{"formula": "monoclinic HfO2", "case": "Hf-site Nb neighboring a vacancy on the O sublattice, charge -2, spin 1/2, on the O site with 4 Hf at a mean 2.20 Å, about C1 symmetry, nucleus: O with 3 Hf at 2.12 to 2.15 Å and 1 Nb at 2.26 Å, 2.26 Å from the atom with the most spin", "xc": "r2SCAN on HSE06 geometries", "remark": "in a test radical the isotropic part was over 25% off the all-electron value", "¹⁷O hyperfine coupling (Axx + Ayy + Azz)/3 [MHz]": -6.43, "¹⁷O anisotropic hfi parameter (A∥ − a)/2 [MHz]": -3.87}
{"formula": "theta-Al2O3", "case": "Al-site Ga neighboring a vacancy on the Al sublattice, charge -2, spin 1/2, on the Al site with 4 O at a mean 1.77 Å and the Al site with 4 O at a mean 1.77 Å, about C1 symmetry, nucleus: O with 2 Al at 1.89 to 1.90 Å, with the most spin", "xc": "PBEsol on HSE06 geometries", "¹⁷O hyperfine coupling (Axx + Ayy + Azz)/3 [MHz]": -28.6, "¹⁷O anisotropic hfi parameter (A∥ − a)/2 [MHz]": -106, "electric quadrupole interaction constant eQV_zz/h of O-17 [MHz]": -11.7, "net unpaired spin inside the atomic Voronoi polyhedron [electrons]": 0.719}
{"formula": "monoclinic ZrO2", "sg": "P21/c", "case": "F on O's site next to Sr on Zr's site, charge 0, spin 1/2, on the O site with 3 Zr at a mean 2.09 Å, about C1 symmetry, nucleus: O with 1 O at 2.09 Å and 4 Zr at 2.21 to 2.44 Å, 2.09 Å from the atom with the most spin", "xc": "HSE", "remark": "this charge is never the stable one", "¹⁷O hyperfine coupling (Axx + Ayy + Azz)/3 [MHz]": -78.7, "¹⁷O anisotropic hfi parameter (A∥ − a)/2 [MHz]": -67.3, "electric quadrupole interaction constant eQV_zz/h of O-17 [MHz]": -6.38, "quadrupolar asymmetry parameter ηQ": 0.03, "net unpaired spin inside the atomic Voronoi polyhedron [electrons]": 0.414, "s contribution to the site's PAW-sphere spin magnetisation [electrons]": 0.012}